Calculated properties

The complex formed by F on the O site and Ga on the Mg site in periclase (MgO) (charge +1, spin 1/2, about C4v symmetry, nucleus: Mg with 1 F at 1.95 Å and 5 O at 1.99 to 2.10 Å, 4.49 Å from the atom with the most spin) was studied in DD-PBE0 on HSE06 geometries (remark: this charge is never the stable one; the isotropic part lacks core polarization), where its isotropic ²⁵Mg hyperfine coupling a equals -2.52 MHz and its axial ²⁵Mg hyperfine coupling b (A∥ = a + 2b) equals -0.21 MHz.